ωB97M-V/SMD//B3LYP-D4 with no outer waters predicts that aqueous-phase [AuI2]− (linear, singlet) has a Wiberg index W_Au–I of 0.47.